DFT results

Q: What does r²SCAN give for a complex of a nitrogen-on-oxygen substitution and a silicon-on-indium substitution in bixbyite indium(III) oxide (charge +3, C1 symmetry, local vibrational mode: the 5th highest of 6, mostly of atoms other than the defect's N and Si, in a phonon gap)?
A: The fractional contribution to the mode's kinetic energy from the larger contributor of 2 oxygen atoms 1.83 Å from the defect's silicon is 0.18, the proportion of the vibrational mode's kinetic energy localised on the silicon of the defect is 0.10, the modal KE fraction (O neighbour, 1.73 Å from defect Si) is 0.09 and the fraction of the mode's kinetic energy on an O atom 1.83 Å from the defect's Si (smaller fraction of 2 such atoms) is 0.04.

Task: estimate the r²SCAN result for Ca on Hf's site next to N on O's site in monoclinic HfO2 (P21/c) (charge +1, at a 3-fold site of O, C1 symmetry, local vibrational mode: the only one, mainly a stretch of O-N).
Answer: proportion of the vibrational mode's kinetic energy localised on the nitrogen of the defect 0.55 and modal KE fraction (O neighbour, 1.27 Å from defect N) 0.45

Q: What does r²SCAN give for Sn on Si's site next to interstitial N in diamond cubic Si (Fd-3m) (charge -1, Cs symmetry, local vibrational mode: the 3rd highest of 3, mostly of atoms other than the defect's N)?
A: The fraction of the mode's kinetic energy on a Si atom 1.74 Å from the defect's N atom is 0.36, the fraction of the mode's kinetic energy on a Si atom 1.76 Å from the defect's N atom is 0.28 and the fraction of the mode's kinetic energy on a Si atom 1.75 Å from the defect's N atom is 0.19.

Task: estimate the r²SCAN result for a carbon-on-silicon substitution in low quartz (silica) (charge 0, C2 symmetry, local vibrational mode: the 5th highest of 6, in a phonon gap).
Answer: fractional contribution to the mode's kinetic energy from the larger contributor of 2 oxygen atoms 1.38 Å from the defect's carbon 0.18, fraction of the mode's kinetic energy on an O atom 1.38 Å from the defect's C (smaller fraction of 2 such atoms) 0.17, proportion of the vibrational mode's kinetic energy localised on the carbon of the defect 0.16, normalized kinetic energy distribution (KED) weight of the Si atom contributing most to the mode out of 4 nearby 0.10, fractional contribution to the mode's kinetic energy from the larger contributor of 2 oxygen atoms 1.40 Å from the defect's carbon 0.10 and modal KE fraction (nearby Si, 2nd highest value of 4) 0.10

Task: estimate the r²SCAN result for a complex of a magnesium-on-zinc substitution and a hydrogen interstitial in B4 zinc oxide (charge +1, Cs symmetry, local vibrational mode: the 3rd highest of 7 found about its light atoms, a bend or wag of H across its bond to O).
Answer: proportion of the vibrational mode's kinetic energy localised on the hydrogen of the defect 0.72, modal KE fraction (O neighbour, 0.97 Å from defect H) 0.09, squared amplitude of the normalized mass-weighted eigenvector on an O atom close to the defect 0.02 and inclination to the c axis of the motion of the hydrogen atom in the defect 90 degrees

Task: estimate the r²SCAN result for a hydrogen interstitial in cubic aluminum arsenide (charge +1, Cs but nearly C3v symmetry, local vibrational mode: the 2nd highest of 6) (remark: may lie within the host's longitudinal optical band).
Answer: modal KE fraction (Al neighbour, 1.82 Å from defect H) 0.30, fraction of the mode's kinetic energy on a nearby Al atom (larger contribution of 2 such atoms) 0.13, proportion of the vibrational mode's kinetic energy localised on the hydrogen of the defect 0.12 and squared amplitude of the normalized mass-weighted eigenvector on a nearby Al atom (smaller value of 2 such atoms) 0.09

Q: What does r²SCAN give for a phosphorus-on-gallium substitution in beta-gallium(III) oxide (charge +2, at a 4-fold site of Ga, Cs symmetry, local vibrational mode: the 4th highest of 4, mostly of atoms other than the defect's P)?
A: The modal KE fraction (O neighbour, 1.56 Å from defect P) is 0.31, the modal KE fraction (O neighbour, 1.57 Å from defect P) is 0.30, the fractional contribution to the mode's kinetic energy from the larger contributor of 2 oxygen atoms 1.55 Å from the defect's phosphorus is 0.20 and the fraction of the mode's kinetic energy on an O atom 1.55 Å from the defect's P (smaller fraction of 2 such atoms) is 0.18.

Task: estimate the r²SCAN result for a complex of a nitrogen interstitial and a nitrogen interstitial in 4H-silicon carbide (4H polytype, charge -2, Cs symmetry, local vibrational mode: the 5th highest of 6 found about its light atoms, in a phonon gap) (remark: further local modes may be missing).
Answer: normalized kinetic energy distribution (KED) weight of the C atom contributing most to the mode out of 3 nearby 0.15, mode kinetic energy fraction on the second of the defect's two N atoms 0.15, fraction of the mode's kinetic energy on a Si atom 1.74 Å from the defect's N atom 0.14, fraction of the mode's kinetic energy on a C atom 1.44 Å from the defect's N atom 0.09, modal KE fraction (nearby C, 2nd highest value of 3) 0.04 and fractional contribution of one of the defect's two nitrogen atoms to the kinetic energy of the mode 0.04

Q: What does r²SCAN give for a complex of substitutional sulfur and substitutional antimony in α-germanium (at the measured lattice, charge +1, C3v symmetry, local vibrational mode: the only one, 2-fold degenerate)?
A: The proportion of the vibrational mode's kinetic energy localised on the sulfur of the defect is 0.52, the largest single-atom fractional contribution to the mode kinetic energy among the 3 Ge neighbors 2.39 Å away from the S of the defect is 0.08, the kinetic energy fraction of the mode localized on the 2nd largest contributor of the 3 Ge neighbors at 2.39 Å from the defect S is 0.08 and the 3rd largest fractional contribution to the mode kinetic energy among the 3 Ge neighbors 2.39 Å away from the S of the defect is 0.08.

Q: What does r²SCAN give for a silicon-on-nitrogen substitution in wurtzite gallium nitride (charge -1, C3v symmetry, local vibrational mode: the 2nd highest of 2, in a phonon gap)?
A: The proportion of the vibrational mode's kinetic energy localised on the silicon of the defect is 0.55, the fraction of the mode's kinetic energy on a Ga atom 2.20 Å from the defect's Si atom is 0.11, the fraction of the mode's kinetic energy on a Ga atom 2.19 Å from the defect's Si atom is 0.05 and the inclination to the c axis of the motion of the silicon atom in the defect is 16 degrees.

Task: estimate the r²SCAN result for a complex of a fluorine interstitial and an oxygen interstitial in zinc-blende Si0.5Ge0.5 (an ordered alloy, charge -1, Cs symmetry, local vibrational mode: the highest of 7 found about its light atoms, mainly a stretch of Si-O) (remark: the defect has a further local mode, which wasn't calculated).
Answer: proportion of the vibrational mode's kinetic energy localised on the oxygen of the defect 0.73, fraction of the mode's kinetic energy on a Si atom 1.63 Å from the defect's O atom 0.26 and displacement angle θ relative to ⟨111⟩ (defect O) 19 degrees

Q: What does r²SCAN give for Mg on Si's site next to Mg on Si's site in beta-Si3N4 (P63/m) (charge -2, C1 symmetry, local vibrational mode: the 2nd highest of 2 found about its light atoms, mostly of atoms other than the defect's Mg) (remark: the defect has a further local mode, which wasn't calculated; further local modes may be missing)?
A: The modal KE fraction (N neighbour, 1.92 Å from defect Mg) is 0.66, the fraction of the mode's kinetic energy on a nearby Si atom (larger contribution of 2 such atoms) is 0.09, the squared amplitude of the normalized mass-weighted eigenvector on a nearby Si atom (smaller value of 2 such atoms) is 0.06 and the modal KE fraction (N neighbour, 1.94 Å from defect Mg) is 0.03.